DFT results

Task: estimate the r2SCAN result for Ca2Pd2Ga in C2/c (r2SCAN-relaxed structure, b < c < a).
Answer: constant-mean-free-path ρλ (harmonic mean over the three principal axes) 35.3 ×10⁻¹⁶ Ω m²

Task: estimate the TASK on r2SCAN geometries result for crystalline InGaZnO4 (R3m) at a substitutional Si doping level of 3.1×10²¹/cm³ (In-site fraction 25%) (ordered uncharged dopants in a crystal with separate gallium and zinc layers, r2SCAN-optimized lattice of the undoped material, spin-orbit effects ignored) (remark: not checked against measurements).
Answer: cell volume times rms matrix element of the dopant potential between conduction states separated by 1.12 Å⁻¹ and lying 2.69 eV from the band edge 18 eV Å³

Q: What does r2SCAN+rVV10 give for wurtzite AlN with B on 4.17% of the cation sites and Lu on 4.17% of the cation sites (stress-free, one quasi-random Al44B2Lu2N48 cell) (remark: not checked against measurements)?
A: The lattice constant a is 3.107 Å and the unit-cell edge c is 4.968 Å.

Q: What does ωB97X-D3(BJ) give for gaseous CI2 (name: diiodomethylene)?
A: The center-to-ligand C-I separation is 2.059 Å and the angle between two C–I bonds is 111 degrees.

Q: What does LAK on r2SCAN geometries give for an O atom (bonded to 2 In and 1 Zn at 1.87 to 2.14 Å) in amorphous InGaZnO4 of low density (5.53 g/cm³) (defect-free, quenched sample 5) (remark: such values missed their lab check; a learned potential made the glass)?
A: The ¹⁷O NMR quadrupolar coupling parameter C_Q is 3.25 MHz.

Q: What does r2SCAN on HSE06 geometries give for Mg_In in bixbyite In2O3 (charge 0, spin 1/2, on the In site with 6 O at a mean 2.19 Å, about C2 symmetry, nucleus: In with 6 O at 2.12 to 2.24 Å, 4.99 Å from the atom with the most spin, mean of 2 alike) (remark: a lower, rearranged state exists; the isotropic part lacks core polarization)?
A: The Fermi contact hyperfine parameter a of ¹¹⁵In is -13.9 MHz and the ¹¹⁵In anisotropic HF coupling A_aniso (A∥ = A_iso + 2A_aniso) is 0.57 MHz.

Task: estimate the PBE0-D3(BJ)//ωB97X-D3(BJ) result for F⁻ production by DEA to gas-phase MoF3Cl2 with MoF2Cl2 as the neutral fragment (remark: not checked against measurements).
Answer: 0 K thermochemical threshold energy 0.37 eV

Task: estimate the r2SCAN+rVV10 result for a polar o-phase (Pca21) HfO2 (001) film with 2 layers of metal ions and vacuum on both sides (polarization along c, per 26 Å² cell: 2 H2O on each side, 1 H⁺ removed from the positive side and added to the negative side) (remark: not checked against measurements; sensitive to the arrangement of H).
Answer: ΔE_vac (P+ surface minus P− surface) -0.15 eV

Q: What does PBEsol ΔSCF on HSE06 geometries give for a Hf atom (bonded to 5 O at 1.95 to 2.18 Å; 3.2 Å into the amorphous HfO2 from the interface) in a stack of amorphous HfO2/amorphous In2O3 heterostructure (remark: atoms' shifts narrowly missed their lab check; one small model of the interface; the frozen core made Hf's shifts 21% too large in test molecules)?
A: The Hf 4f CLS vs. mean BE inside a-HfO2 is 0.24 eV, the initial-state contribution to the Hf 4f core-level shift relative to the mean line inside the amorphous HfO2 is 0.22 eV and the ΔBE(Hf 4f) from final-state screening (vs. a-HfO2 interior average) is 0.02 eV.

Task: estimate the r2SCAN result for an O atom (bonded to 2 In and 1 Zn; 2.96 Å from the defect) at interstitial H (charge -1; as H on metal; nearest metals Zn at 1.6 Å, In at 2.1 Å, Ga at 2.7 Å, In at 2.8 Å and In at 3.3 Å) in amorphous In-Ga-Zn oxide (In:Ga:Zn = 2:2:1) (remark: not checked against measurements; a learned potential made the glass; usually not the lowest form at this charge; includes a lasting rearrangement of the glass; without the cell's charged background, about 0.2 eV higher per unit of positive charge; with the core hole its sign may differ).
Answer: ΔEB(O 1s, initial state) with respect to the pristine-film O average -0.31 eV and change in the atom's initial-state O 1s binding energy on introducing the defect -0.06 eV

Task: estimate the transition-state theory on optB88-vdW//r2SCAN+rVV10 result for the reaction Si-H* + SiH4 → Si-SiH3* + H2 on H-capped silicon (100)-(2×1) surface, one H on each atom of the dimers (surface cell area 1.18 nm², p = 10 Pa) (remark: r2SCAN+rVV10 missed its lab check on sticking probabilities; with estimated vibrations).
Answer: log k (base 10, k in s⁻¹) for the surface reaction from the adsorbed state at 250 °C -12.4

Q: What does RPBE on r2SCAN+rVV10 geometries give for one Pd adatom on free-standing monolayer 1H-MoS2 with three vacant S columns around one ring (remark: not checked against measurements; assumes that the spin changes freely; leaving the opening costs more)?
A: The energy barrier for passing through the monolayer from the landing site is 2.01 eV.

Task: estimate the r2SCAN on HSE06 geometries result for F_C in 4H-SiC (4H polytype, charge +2, spin 1/2, on the quasi-cubic site of C, about Cs symmetry, nucleus: F with 2 Si at 1.87 to 1.90 Å, part of the defect, 2.5 Å from the atom with the most spin) (remark: this charge is never the stable one; in a test radical the isotropic part was over 25% off the all-electron value).
Answer: isotropic part of the fluorine-19 hyperfine coupling 1861 MHz and b(¹⁹F) in A∥ = a + 2b 55.2 MHz

Q: What does PW6B95-D3(BJ)//ωB97X-D3(BJ) give for the gas-phase reaction MoF6 + Si(CH3)(OSiH3)3 → Mo(CH3)F5 + SiF(OSiH3)3 (second reactant: a molecular model of a methyl; surface modeled: a low-k organosilicate) (remark: not checked against measurements)?
A: The Δ‡H at 298 K (singlet PES, referenced to separated reactants) is 180.0 kJ mol⁻¹.

Task: estimate the PBE0-D3(BJ) on r2SCAN+rVV10 geometries result for the reaction Si-N + H2O → Si-OH + H-N of one molecule with one Si-N bond in non-crystalline SiCN hydrogenated to 39 at.% H (cell formula Si36N22C28H54) (for the bond with the lowest-lying transition state identified) (remark: barely checked against measurements; the glass is a bond-switching model; probably about 0.2 eV too low, to judge by coupled cluster on molecules).
Answer: activation energy relative to the molecule's lowest-energy state next to the bond 0.82 eV

Q: What does r2SCAN give for N at the hcp Ru (21-31) twin grain boundary (Γ = 1/0.93 atoms/nm²) (remark: this method missed its lab check)?
A: The impurity segregation energy at the preferred site with respect to an interstitial position in bulk Ru (negative = exothermic) is -1.70 eV.